PBE0-D3(BJ)//ωB97X-D3(BJ) predicts that the gas-phase dissociative ionization e⁻ + nPrSH → CH2CH2SH + CH3⁺ + 2 e⁻ (parent molecule: 1-propanethiol) (remark: not checked against measurements) has a thermochemical threshold at 0 K of 13.64 eV.

PBE0-D3(BJ)//ωB97X-D3(BJ) gives the gas-phase dissociative electron attachment e⁻ + SnCl2(NHMe2) → SnCl(NHMe2) + Cl⁻ (remark: not checked against measurements) a thermochemical threshold at 0 K of 0.62 eV.

ωB97M-V//ωB97X-D3(BJ) gives the gas-phase dissociative electron attachment e⁻ + GeMeEt → GeMe + C2H5⁻ (remark: not checked against measurements) a thermochemical threshold at 0 K of 2.79 eV.

r2SCAN-D4//ωB97X-D3(BJ) predicts that the gas-phase dissociative ionization e⁻ + SiH2(OMe) → SiH(OMe)⁺ + H + 2 e⁻ (remark: not checked against measurements) has a thermochemical threshold at 0 K of 10.72 eV.

B2GP-PLYP-D3(BJ)//ωB97X-D3(BJ) predicts that the gas-phase dissociative ionization e⁻ + Mo(NtBu)2H2 → Mo(NtBu)H2 + NtBu⁺ (rearranged) + 2 e⁻ (remark: not checked against measurements; the double hybrid and the other functionals disagree) has a thermochemical threshold at 0 K of 11.71 eV.

PBE0-D3(BJ)//ωB97X-D3(BJ) predicts that the gas-phase dissociative electron attachment e⁻ + In(hmds) → In + hmds⁻ (hmds: bis(trimethylsilyl)amido) (remark: not checked against measurements) has a thermochemical threshold at 0 K of 0.96 eV.

r2SCAN-D4//ωB97X-D3(BJ) gives the CF₂⁻ + C₂F channel of dissociative attachment to C₃F₃ in the gas phase (parent molecule: trifluoropropargyl radical) (remark: not checked against measurements) a thermochemical threshold at 0 K of 4.00 eV.

PBE0-D3(BJ)//ωB97X-D3(BJ) gives the gas-phase dissociative ionization e⁻ + W(NtBu)(NMe2) → W(NtBu) + NMe2⁺ + 2 e⁻ (remark: not checked against measurements; a ground state's spin is unsure; the ion is taken intact, though it has a lower isomer) a thermochemical threshold at 0 K of 12.25 eV.

r2SCAN-D4//ωB97X-D3(BJ) gives the gas-phase dissociative ionization e⁻ + Bi(NMe2)2 → Bi(NMe2) + NMe2⁺ + 2 e⁻ (remark: not checked against measurements; a ground state's spin is unsure; the ion is taken intact, though it has a lower isomer) a thermochemical threshold at 0 K of 9.89 eV.

PBE0-D3(BJ)//ωB97X-D3(BJ) predicts that the gas-phase dissociative electron attachment e⁻ + Me2C=CH2 → CH3C(CH)CH3 + H⁻ (parent molecule: isobutene) (remark: not checked against measurements) has a thermochemical threshold at 0 K of 4.05 eV.

ωB97M-V//ωB97X-D3(BJ) predicts that the gas-phase ion-pair formation e⁻ + IrH(PF3)4 → IrH(PF3)3⁺ + PF3⁻ + e⁻ (remark: not checked against measurements) has a thermochemical threshold at 0 K of 10.47 eV.

PBE0-D3(BJ)//ωB97X-D3(BJ) predicts that the gas-phase dissociative ionization e⁻ + SiCl3(OiPr) → SiCl3⁺ + OiPr + 2 e⁻ (remark: not checked against measurements) has a thermochemical threshold at 0 K of 12.78 eV.

PBE0-D3(BJ)//ωB97X-D3(BJ) predicts that the gas-phase dissociative electron attachment e⁻ + SiF3(SH) → SiF2(SH)⁻ + F (remark: not checked against measurements) has a thermochemical threshold at 0 K of 4.37 eV.

PBE0-D3(BJ)//ωB97X-D3(BJ) predicts that the gas-phase dissociative electron attachment e⁻ + 1-C4H8 → CH2CHCH2CH2 + H⁻ (parent molecule: 1-butene) (remark: not checked against measurements) has a thermochemical threshold at 0 K of 3.56 eV.

B2GP-PLYP-D3(BJ)//ωB97X-D3(BJ) predicts that the gas-phase dissociative ionization e⁻ + InBr2 → InBr + Br⁺ + 2 e⁻ (remark: not checked against measurements) has a thermochemical threshold at 0 K of 13.06 eV.

PBE0-D3(BJ)//ωB97X-D3(BJ) gives the electron-induced loss of a singly charged chlorine cation from gas-phase SnOCl₂ leaving neutral SnOCl and 2 free electrons (remark: not checked against measurements) a thermochemical threshold at 0 K of 15.72 eV.

B2GP-PLYP-D3(BJ)//ωB97X-D3(BJ) predicts that the gas-phase dissociative electron attachment e⁻ + GaMe(NH2)2 → Ga(NH2)2⁻ + CH3 (remark: not checked against measurements) has a thermochemical threshold at 0 K of 1.91 eV.

ωB97M-V//ωB97X-D3(BJ) predicts that the gas-phase dissociative ionization e⁻ + MoH2F → MoHF + H⁺ + 2 e⁻ (remark: not checked against measurements) has a thermochemical threshold at 0 K of 16.04 eV.

CCSD(T)//ωB97X-D3(BJ) predicts that the dissociative attachment of a free electron to InHF (gas phase, products InF⁻ and H) (remark: not checked against measurements) has a thermochemical threshold at 0 K of 0.44 eV.

r2SCAN-D4//ωB97X-D3(BJ) predicts that the dissociative attachment of a free electron to LaCl₂Br (gas phase, products LaCl₂⁻ and Br) (remark: not checked against measurements) has a thermochemical threshold at 0 K of 3.47 eV.

CCSD(T)//ωB97X-D3(BJ) gives the dissociative attachment of a free electron to SnHBr (gas phase, products SnBr⁻ and H) (remark: not checked against measurements) a thermochemical threshold at 0 K of 1.06 eV.

r2SCAN-D4//ωB97X-D3(BJ) predicts that the gas-phase dissociative ionization e⁻ + SnH2(PMe3) → SnH2⁺ (as loosely held pieces) + PMe3 + 2 e⁻ (remark: not checked against measurements) has a thermochemical threshold at 0 K of 9.14 eV.

B2GP-PLYP-D3(BJ)//ωB97X-D3(BJ) predicts that the electron-induced loss of a singly charged chlorine cation from gas-phase SbOCl₂ leaving neutral SbOCl and 2 free electrons (remark: not checked against measurements) has a thermochemical threshold at 0 K of 14.38 eV.

CCSD(T)//ωB97X-D3(BJ) predicts that the gas-phase ion-pair process e⁻ + Zr(NH₂)₂ → Zr(NH₂)⁺ + NH₂⁻ + e⁻ (remark: not checked against measurements; a ground state's spin is unsure) has a thermochemical threshold at 0 K of 9.70 eV.

CCSD(T)//ωB97X-D3(BJ) gives the gas-phase ion-pair formation e⁻ + disilazane → SiH3NHSiH2⁺ + H⁻ + e⁻ (remark: not checked against measurements) a thermochemical threshold at 0 K of 9.74 eV.

PBE0-D3(BJ)//ωB97X-D3(BJ) gives the gas-phase dissociative ionization e⁻ + WOI2 → WOI⁺ + I + 2 e⁻ (remark: not checked against measurements) a thermochemical threshold at 0 K of 11.57 eV.

PBE0-D3(BJ)//ωB97X-D3(BJ) predicts that the gas-phase dissociative electron attachment e⁻ + InEt2(hmds) → InEt2⁻ + hmds (hmds: bis(trimethylsilyl)amido) (remark: not checked against measurements) has a thermochemical threshold at 0 K of 2.32 eV.

B2GP-PLYP-D3(BJ)//ωB97X-D3(BJ) gives the gas-phase dissociative ionization e⁻ + BCl2(NEtMe) → BCl(NEtMe)⁺ + Cl + 2 e⁻ (remark: not checked against measurements) a thermochemical threshold at 0 K of 11.29 eV.

PBE0-D3(BJ)//ωB97X-D3(BJ) gives electron-impact ion-pair formation from gas-phase TeO₂F giving TeOF⁺ and O⁻ (remark: not checked against measurements) a thermochemical threshold at 0 K of 10.62 eV.

PBE0-D3(BJ)//ωB97X-D3(BJ) gives the gas-phase dissociative electron attachment e⁻ + MeCHO → HCO + CH3⁻ (parent molecule: acetaldehyde) (remark: not checked against measurements) a thermochemical threshold at 0 K of 3.63 eV.

ωB97M-V//ωB97X-D3(BJ) predicts that the gas-phase ion-pair formation e⁻ + GeMe3(tBu) → GeMe2(tBu)⁺ + CH3⁻ + e⁻ (remark: not checked against measurements) has a thermochemical threshold at 0 K of 9.48 eV.

CCSD(T)//ωB97X-D3(BJ) gives the gas-phase ion-pair formation e⁻ + tBuBr → CH3CBrCH3⁺ + CH3⁻ + e⁻ (parent molecule: tert-butyl bromide) (remark: not checked against measurements) a thermochemical threshold at 0 K of 10.93 eV.